DFT results

formula & symmetry & functional & computed band gap [eV] \\
\hline
Ti$_{2}$Xe$_{3}$F$_{14}$ & P-1, no. 2 & r2SCAN+D4 & 3.64 \\
SnHgCs$_{2}$Po$_{4}$ & C2, no. 5 & hybrid DFT (HSE06) & 1.02 \\
HgTlKF$_{6}$ & P-6, no. 174 & DFT (r2SCAN) & 2.23 \\
IrOsMo & Ama2, no. 40 & DFT (r2SCAN) & 0.00 \\